First-principles data

Compound	Space group	Case	Functional	Result
SrGe3Se4	Pm, no. 6	-	r²SCAN+rVV10	volume per atom 24.6 Å3/atom
MnPd2Zn	I4/mmm, no. 139	-	r2SCAN	volume per atom 14.3 Å3/atom
La3Cu2Ga	Cmmm	-	r2SCAN	interband part of Im ε(ω) at a photon energy of 0.5 eV 77; interband part of Im ε(ω) at a photon energy of 0.75 eV 47; interband part of Im ε(ω) at a photon energy of 1 eV 32; interband part of Im ε(ω) at a photon energy of 1.25 eV 27; interband part of Im ε(ω) at a photon energy of 1.5 eV 24; interband part of Im ε(ω) at a photon energy of 2 eV 19
SrIrPtGa2	P4/nmm, no. 129	193Ir Mössbauer spectrum	r2SCAN	Ir isomer shift relative to Ir metal 1.01 mm/s
C6H4MoN6O8Zn2	I-42m, no. 121	-	HSE06	calculated E_gap 3.51 eV
Sr2CeMgS5	Cmc21, no. 36	-	r²SCAN with spin–orbit coupling	VB spin splitting 0.00 meV; CB spin splitting 7 meV
MgRuGe	Pnma	-	r2SCAN	Ru–Ge nearest-neighbor distance 2.43 Å; Mg–Ge nearest-neighbor distance 2.80 Å
TlSnSe3	P-1, no. 2	-	r²SCAN+rVV10	Se 4p orbital occupancy per atom 4.4; VBM-referenced center of mass of the occupied Se 4p partial DOS -2.32 eV
rhombohedral BN	-	-	r²SCAN with spin–orbit coupling	VB spin splitting 0.00 meV; CB spin splitting 0.00 meV
KPuGeSe4	P21	-	r²SCAN+rVV10	total magnetic moment per atom 0.71 μ_B/atom
Ca2RhPt3	R-3m, no. 166	-	r2SCAN	Rh–Pt nearest-neighbor distance 2.69 Å; Ca–Pt nearest-neighbor distance 3.14 Å
LiGaSiF6	P312, no. 149	-	r²SCAN shifted to the HSE06 gap	threshold energy for direct absorption of 1 per micrometer 6.08 eV; calculated absorption onset relative to the band gap 0.21 eV; threshold energy for direct absorption of 10 per micrometer 6.09 eV; coefficient of direct absorption for 589 nm light 0.00 per μm; theoretical maximum power conversion efficiency of a 0.5 μm thick solar cell from direct absorption 0.0 %